{"formula": "cubic Laves phase Pt2Eu", "xc": "r2SCAN meta-GGA", "electrons per atom (filled shells, Eu 5d)": 1.7, "band centre from the Fermi level (filled shells, Eu 5d) [eV]": -3.44, "electrons per atom (filled shells, Eu 4f)": 6.8, "band centre from the Fermi level (filled shells, Eu 4f) [eV]": -0.33, "electrons per atom (filled shells, Pt 5d)": 8.9, "band centre from the Fermi level (filled shells, Pt 5d) [eV]": -3.39}
{"formula": "C16H14CoN4O2S2", "sg": "P-1, No. 2", "xc": "r²SCAN+rVV10", "electrons per atom (filled shells, N 2p)": 3.7, "band centre from the valence band top (filled shells, N 2p) [eV]": -4.84, "electrons per atom (filled shells, H 1s)": 0.7, "band centre from the valence band top (filled shells, H 1s) [eV]": -6.19, "electrons per atom (filled shells, S 3p)": 4.3, "band centre from the valence band top (filled shells, S 3p) [eV]": -2.84}
{"formula": "Pt2IrLa6N", "sg": "P2_1/c, No. 14", "xc": "r2SCAN meta-GGA", "electrons per atom (filled shells, La 5d)": 2.0, "band centre from the Fermi level (filled shells, La 5d) [eV]": -2.26, "electrons per atom (filled shells, La 4f)": 0.2, "band centre from the Fermi level (filled shells, La 4f) [eV]": -2.29, "electrons per atom (filled shells, Ir 5d)": 8.0, "band centre from the Fermi level (filled shells, Ir 5d) [eV]": -2.81}
{"formula": "C10H8Cl2CuN2", "sg": "C2/c", "xc": "r²SCAN+rVV10", "electrons per atom (filled shells, C 2p)": 2.6, "band centre from the valence band top (filled shells, C 2p) [eV]": -5.36, "electrons per atom (filled shells, Cl 3p)": 5.6, "band centre from the valence band top (filled shells, Cl 3p) [eV]": -1.83}
{"formula": "NbTlCs2S4", "sg": "C2/m, No. 12", "xc": "r²SCAN+rVV10", "electrons per atom (filled shells, Cs 5p)": 6.0, "band centre from the valence band top (filled shells, Cs 5p) [eV]": -7.62, "electrons per atom (filled shells, Tl 6s)": 1.9, "band centre from the valence band top (filled shells, Tl 6s) [eV]": -3.73, "electrons per atom (filled shells, Tl 6p)": 1.0, "electrons per atom (filled shells, Nb 4d)": 3.9}
{"formula": "TiPb2CsCl8", "sg": "P-1, No. 2", "xc": "r²SCAN+U+rVV10", "electrons per atom (filled shells, Cs 5p)": 6.0, "band centre from the valence band top (filled shells, Cs 5p) [eV]": -7.38, "electrons per atom (filled shells, Pb 6s)": 2.0, "band centre from the valence band top (filled shells, Pb 6s) [eV]": -7.08, "electrons per atom (filled shells, Pb 6p)": 1.2, "electrons per atom (filled shells, Ti 3d)": 2.4}
{"formula": "Zn8Cu", "sg": "I4/mmm, No. 139", "xc": "r2SCAN meta-GGA", "electrons per atom (filled shells, Cu 3d)": 9.8, "band centre from the Fermi level (filled shells, Cu 3d) [eV]": -3.59, "electrons per atom (filled shells, Zn 3d)": 10, "band centre from the Fermi level (filled shells, Zn 3d) [eV]": -8.04}
{"formula": "SnAu2Pd3", "sg": "Cmmm, No. 65", "xc": "r2SCAN meta-GGA", "electrons per atom (filled shells, Pd 4d)": 9.4, "band centre from the Fermi level (filled shells, Pd 4d) [eV]": -2.93, "electrons per atom (filled shells, Au 5d)": 9.7, "band centre from the Fermi level (filled shells, Au 5d) [eV]": -4.24, "electrons per atom (filled shells, Sn 5s)": 1.4, "band centre from the Fermi level (filled shells, Sn 5s) [eV]": -8.37}
{"formula": "Ti6MoCo5", "sg": "Immm", "xc": "r2SCAN meta-GGA", "electrons per atom (filled shells, Ti 3d)": 2.9, "band centre from the Fermi level (filled shells, Ti 3d) [eV]": -2.19, "electrons per atom (filled shells, Mo 4d)": 5.7, "band centre from the Fermi level (filled shells, Mo 4d) [eV]": -1.99, "electrons per atom (filled shells, Co 3d)": 7.8, "band centre from the Fermi level (filled shells, Co 3d) [eV]": -2.48}
{"formula": "Nb3B2S", "sg": "P63/mmc", "xc": "r2SCAN meta-GGA", "electrons per atom (filled shells, Nb 4d)": 4.1, "band centre from the Fermi level (filled shells, Nb 4d) [eV]": -3.68, "electrons per atom (filled shells, B 2p)": 2.4, "band centre from the Fermi level (filled shells, B 2p) [eV]": -3.39, "electrons per atom (filled shells, S 3p)": 4.4, "band centre from the Fermi level (filled shells, S 3p) [eV]": -5.81}
{"formula": "C3H8O6P2Zn", "sg": "P21/c", "xc": "r²SCAN+rVV10", "electrons per atom (filled shells, P 3p)": 1.3, "band centre from the valence band top (filled shells, P 3p) [eV]": -5.19, "electrons per atom (filled shells, O 2p)": 5.1, "band centre from the valence band top (filled shells, O 2p) [eV]": -2.92}
{"formula": "C8H10Br2N6O2Zn", "sg": "P-1, No. 2", "xc": "r²SCAN+rVV10", "electrons per atom (filled shells, N 2p)": 4.0, "band centre from the valence band top (filled shells, N 2p) [eV]": -5.53, "electrons per atom (filled shells, H 1s)": 0.6, "band centre from the valence band top (filled shells, H 1s) [eV]": -7.04, "electrons per atom (filled shells, Br 4p)": 5.7, "band centre from the valence band top (filled shells, Br 4p) [eV]": -1.02}
{"formula": "Nb2LaCsO7", "sg": "P4/mmm, No. 123", "xc": "r2SCAN meta-GGA", "electrons per atom (filled shells, Nb 4d)": 2.5, "band centre from the valence band top (filled shells, Nb 4d) [eV]": -3.79, "electrons per atom (filled shells, O 2p)": 4.9, "band centre from the valence band top (filled shells, O 2p) [eV]": -2.33}
{"formula": "Au2ScSr", "sg": "Fm-3m, No. 225", "xc": "r2SCAN meta-GGA", "electrons per atom (filled shells, Sc 3d)": 1.8, "band centre from the Fermi level (filled shells, Sc 3d) [eV]": -1.83, "electrons per atom (filled shells, Au 5d)": 9.7, "band centre from the Fermi level (filled shells, Au 5d) [eV]": -4.75}
{"formula": "Bi3ScSe6", "sg": "P21/m", "xc": "r²SCAN+rVV10", "electrons per atom (filled shells, Bi 6s)": 1.9, "band centre from the valence band top (filled shells, Bi 6s) [eV]": -10.65, "electrons per atom (filled shells, Bi 6p)": 2.3, "electrons per atom (filled shells, Sc 3d)": 1.6, "electrons per atom (filled shells, Se 4p)": 4.6, "band centre from the valence band top (filled shells, Se 4p) [eV]": -2.64}
{"formula": "AuBa6O2", "sg": "C2/c, No. 15", "xc": "r²SCAN+rVV10", "electrons per atom (filled shells, Ba 5p)": 5.9, "band centre from the Fermi level (filled shells, Ba 5p) [eV]": -14.24, "electrons per atom (filled shells, Au 5d)": 9.8, "band centre from the Fermi level (filled shells, Au 5d) [eV]": -4.61, "electrons per atom (filled shells, O 2p)": 5.3, "band centre from the Fermi level (filled shells, O 2p) [eV]": -3.76}